DFT results

fluorosilicate glass (SiOF) with 7 atomic percent fluorine (model composition Si36F8O68), one N2 molecule, transition state with closest guest–host pair N···O at 2.55 Å, in one cell's bottleneck, bounded by a ring of 7 Si plus 7 O and centred 2.2 Å from the nearest atom of the glass without the guest by r²SCAN+rVV10 (remark: the glass is a bond-switching model) => molecular Bader charge -0.04 e, bond distance within the molecule 1.113 Å, maximum atomic displacement of the glass 0.52 Å, deformation energy of the glass 0.27 eV
hydrogenated amorphous carbon (a-C:H) with 36% H (modelled as C96H54), one H2O molecule, at one cell's lowest site, centred 2.35 Å from the nearest atom of the undisturbed glass, closest contact H to H 1.95 Å, at rest by r²SCAN+rVV10 (remark: the glass is a bond-switching model; for the intact gas, which may also react with the glass) => molecular Bader charge -0.02 e, maximum intramolecular bond length d_max 0.971 Å, maximum atomic displacement of the glass 0.05 Å, deformation energy of the glass 0.01 eV
amorphous SiO2, one CO molecule, at one cell's bottleneck, in a ring of 8 Si and 8 O atoms, centred 2.08 Å from the nearest atom of the undisturbed glass, closest contact O to O 2.57 Å, at the transition state by r²SCAN+rVV10 (remark: a learned potential made the glass) => molecular Bader charge -0.02 e, bond distance within the molecule 1.138 Å, maximum atomic displacement of the glass 0.53 Å, deformation energy of the glass 0.49 eV
amorphous SiBCN with 8% H (modelled as Si28B24N54C8H10), one CH4 molecule, at one cell's lowest site, centred 2.84 Å from the nearest atom of the undisturbed glass, closest contact H to H 2.43 Å, at rest by r²SCAN+rVV10 (remark: the glass is a bond-switching model; for the intact gas, which may also react with the glass) => molecular Bader charge -0.01 e, maximum intramolecular bond length d_max 1.095 Å, maximum atomic displacement of the glass 0.03 Å, deformation energy of the glass 0.00 eV